InZnPd4Sc2 (R-3m), Ta_Sc defect, on 1 of 8 sublattice sites
functional: HSE06 hybrid DFT
density of states N(E) averaged over approximately E_F ± 0.4 eV: 0.422 states/eV per atom

MoP2 (molybdenum diphosphide) (Cmc2_1), As_P defect (5-fold site), 12.5% As doping
functional: r2SCAN meta-GGA
density of states N(E) averaged over approximately E_F ± 0.4 eV: 0.172 states/eV per atom

In5CuNi6 (P-6m2), Cd_In defect (site 2 of 4), on 1 of 15 sublattice sites
functional: DFT (PBEsol)
density of states N(E) averaged over approximately E_F ± 0.4 eV: 0.606 states/eV per atom

AgPtRh (P4/nmm), Cu_Ag defect, 12.5% Cu doping
functional: rev-vdW-DF2
density of states N(E) averaged over approximately E_F ± 0.4 eV: 0.963 states/eV per atom

Bi4InAlSr2 (Pmma)
functional: r2SCAN meta-GGA
density of states N(E) averaged over approximately E_F ± 0.4 eV: 0.428 states/eV per atom

MnS2 (manganese disulfide), Fe_Mn defect in a sheet, 8.33% Fe doping
functional: DFT (PBEsol)
density of states N(E) averaged over approximately E_F ± 0.4 eV: 0.425 states/eV per atom
DOS spin polarization near E_F: -28.06 %
M_tot per cell: 30.99 Bohr magnetons
largest on-site spin moment: 2.613 Bohr magnetons

trigonal barium disilicide, Ta_Ba defect, on 1 of 9 sublattice sites
functional: HSE06 hybrid DFT
density of states N(E) averaged over approximately E_F ± 0.4 eV: 0.308 states/eV per atom

Ta3W4Mo (R3), neutral Mo vacancy, 32-atom cell
functional: r2SCAN+rVV10
density of states N(E) averaged over approximately E_F ± 0.4 eV: 0.714 states/eV per atom